First-principles data

Ti interstitial at the interstitial-type Frank partial dislocation in Si (space group Fd-3m) (Burgers vector 1/3⟨111⟩, line along ⟨110⟩, fault plane (111), core structure: 5/7 ring, with every atom fourfold, one defect per 15.4 Å of line) was studied in r2SCAN (remark: not checked against measurements), where its Fermi level above the bulk VBM at which the defect at the core changes between charge states +1 and 0 equals 0.33 eV and its Fermi level above the bulk VBM at which the defect in the bulk changes between charge states +1 and 0 equals 0.69 eV.